Computed values

r²SCAN with a full core hole predicts that an O atom (neighbours Zn at 2.06 Å (which has 4 O), In at 2.08 Å (5 O), In at 2.16 Å (6 O), In at 2.41 Å (6 O)) in am-InGaZnO4 (undefected host, quenched structure no. 1, broadening width 1 eV, energies corrected to reproduce the experimental peak in ZnO) (remark: not checked against measurements; a learned potential made the glass) has a cross section at the 1st of 2 maxima in the O K-edge NEXAFS spectrum of 1.05 Mb and a X-ray absorption cross-section σ at the 2nd of 2 O K-edge peaks of 0.77 Mb.